DFT results

Calculations on Ga substituting for In in Mg7In [Fm-3m] (1 in 8) with PET-OMat-S (machine-learned potential) yield a substitution energy of 0.03 eV. With PET-OMat-S (machine-learned potential), we obtain for an Al_B center (next to 2 N) in As1 B5 N2 P2 [I-4m2, tetragonal] (on 1 of 25 sublattice sites) a substitution energy of -0.51 eV. Calculations on vanadium incorporated on the chromium sublattice in Cr1 Ir3 [Pm-3m, cubic] (on 1 of 8 sublattice sites) with PET-OMat-S (machine-learned potential) yield a substitution energy of -1.05 eV. Calculations on Mn substituting for Hf in Hf2Ni3Cu4 [C2/m] (1 in 8) with DFT (r2SCAN) yield a substitution energy of 1.29 eV. Calculations on an Y_Pt center (site 2 of 3) in Al1 Pt3 [P4/mbm, tetragonal] (on 1 of 24 sublattice sites) with r2SCAN+D3(BJ) yield a substitution energy of -1.39 eV. With DFT (PBEsol), we obtain for a Na_Ca center in Ca2 Ga4 In1 Zn3 [C222, orthorhombic] (on 1 of 6 sublattice sites) a substitution energy of 1.49 eV. With r2SCAN+rVV10, we obtain for a Bi_Cu center in Br6 Cu1 Mn1 [C2/m, monoclinic] (on 1 of 4 sublattice sites) (remark: doubtful) a substitution energy of -1.65 eV. With DFT (r2SCAN), we obtain for a Cd_Al center (next to 6 Al, 2 Nb and 4 Ti) in Al5 Nb1 Ti4 [Cm, monoclinic] (on 1 of 15 sublattice sites) a substitution energy of 0.98 eV. Calculations on an In_Bi center (7-fold site) in β-bismuth niobate (on 1 of 4 sublattice sites) with hybrid DFT (HSE06) yield a substitution energy of -0.60 eV. Calculations on a K_Ba center in Ba2 F2 O2 Pd1 [I4/mmm, tetragonal] (on 1 of 10 sublattice sites) with DFT (r2SCAN) yield a substitution energy of 3.82 eV. With hybrid DFT (HSE06), we obtain for a Cu_Zn center in Rh2 Sn4 Zn1 [R-3m, rhombohedral] (on 1 of 4 sublattice sites) a substitution energy of 0.22 eV. With PET-OMat-S (machine-learned potential), we obtain for a P_Te center (site 2 of 7) in Mo2 Se1 Te7 Ti2 [P3m1, trigonal] (on 1 of 21 sublattice sites) (remark: doubtful: it includes the strain energy of another functional's geometry) a substitution energy of 0.30 eV.